Computed values

Task: estimate the RPBE result for chromium replacing aluminum (Cr(Al)) in CuAl₂ (I4/mcm, no. 140).
Answer: local magnetic moment of the Cr defect atom, positive when parallel to the cell's total moment 3.29 μ_B